Calculations on Sr2WO5 (C2/c) with DFT (r2SCAN) yield a hole effective mass along [010] of 1.3 m0, a hole effective mass perpendicular to the bc plane of 1.6 m0 and a m*_h,∥c of 10 m0.

With r²SCAN+rVV10, we obtain for C20H34N4O18U2 (P-1, #2) a hole effective mass m_h* at 16° from the b* axis of 36 m0.

With DFT (r2SCAN), we obtain for RhO(OH) (Pmn21) a hole effective mass along [010] of 1.6 m0, a m*_h,∥c of 3.4 m0 and a m_h* (∥ a) of 3.9 m0.

Calculations on RbKMn2Br6 (C2/c, #15) with r²SCAN+U+rVV10 yield a hole effective mass along [010] of 6.9 m0, a hole band mass in a direction inclined at 33° to [001] of 26 m0 and a hole effective mass at 33 degrees from the direction perpendicular to the bc plane of 28 m0.

Calculations on K2PbGeBr6 (R3) with r²SCAN+rVV10 yield a hole effective mass in the ab plane of 0.27 m0 and a m*_h,∥c of 0.31 m0.

Calculations on thallium dilead pentabromide (I4/mcm, #140) with r²SCAN+rVV10 yield a hole effective mass in the ab plane of 1.2 m0 and a m*_h,∥c of 1.2 m0.

With DFT (r2SCAN), we obtain for barium indium niobate (P4/mmm, #123) a hole effective mass in the ab plane of 0.44 m0.

With DFT (r2SCAN), we obtain for K2Cd2Ge2O7 (P-31m, #162) a hole effective mass in the ab plane of 1.7 m0 and a m*_h,∥c of 23 m0.

Calculations on Ba4SiBr4 (C2/m) with r²SCAN+rVV10 yield a hole effective mass along [010] of 0.67 m0 and a hole effective mass along a direction 25° from [101] of 6.1 m0.

With DFT (r2SCAN), we obtain for Cs2Zn4V4O15 (C2/c, #15) a m_h* (∥ a) of 4.1 m0 and a hole effective mass along [010] of 23 m0.

Calculations on CsLiZrCl6 (P-31c, #163) with r²SCAN+rVV10 yield a hole effective mass in the ab plane of 8.5 m0 and a m*_h,∥c of 30 m0.

With r²SCAN+U+rVV10, we obtain for KLiFe2Br8 (P-3) a hole effective mass in the ab plane of 4.5 m0 and a m*_h,∥c of 3.6 m0.

With r²SCAN+rVV10, we obtain for Rb2LiBS3 (C2) a hole band mass in a direction inclined at 7° to [001] of 2.6 m0, a hole effective mass along [010] of 5.5 m0 and a hole effective mass at 7 degrees from the direction perpendicular to the bc plane of 32 m0.

Calculations on K2PbSnCl6 (R3, #146) with r²SCAN+rVV10 yield a hole effective mass in the ab plane of 0.80 m0 and a m*_h,∥c of 1.2 m0.

Calculations on TbDyNBrCl2 (C2/m, #12) with r²SCAN+rVV10 yield a hole effective mass along [010] of 0.84 m0.

With r²SCAN+U, we obtain for Cr2WF8 (P-1, #2) a hole band mass in a direction inclined at 18° to [001] of 7.3 m0 and a hole effective mass m_h* at 18° from the b* axis of 21 m0.

Calculations on KPtPaS3 (Cmcm, #63) with DFT (r2SCAN) yield a m_h* (∥ a) of 0.59 m0, a m*_h,∥c of 4.0 m0 and a hole effective mass along [010] of 47 m0.

Calculations on Sr2Hf7O16 (R-3, #148) with DFT (r2SCAN) yield a hole effective mass in the ab plane of 2.8 m0 and a m*_h,∥c of 28 m0.

Calculations on FrWCl6 (C2/c) with r²SCAN+U+rVV10 yield a m_h* (∥ a) of 4.0 m0 and a hole effective mass along [010] of 9.4 m0.

Calculations on C4H4ClN3 (Cmce) with r²SCAN+rVV10 yield a hole effective mass along [010] of 1.9 m0, a m*_h,∥c of 2.1 m0 and a m_h* (∥ a) of 50 m0.

Calculations on Tl3La2DySe6 (C2/m, #12) with r²SCAN+rVV10 yield an effective mass of holes along c* of 0.22 m0, a m_h* (∥ a) of 0.47 m0 and a hole effective mass along [010] of 0.47 m0.

With DFT (r2SCAN), we obtain for Li5SbSe4 (Immm, #71) a m_h* (∥ a) of 0.25 m0 and a hole effective mass along [010] of 0.32 m0.

With r²SCAN+rVV10, we obtain for C7H6AgF3N4O3S (P21) a m*_h,∥c of 1.6 m0 and a hole effective mass along [010] of 11 m0.

Calculations on KMoSbO5 (P2_1/c, #14) with DFT (r2SCAN) yield a hole effective mass along [010] of 7.0 m0, a hole effective mass along a direction 4° from [10−1] of 11 m0 and a hole effective mass along a direction 23° from [101] of 14 m0.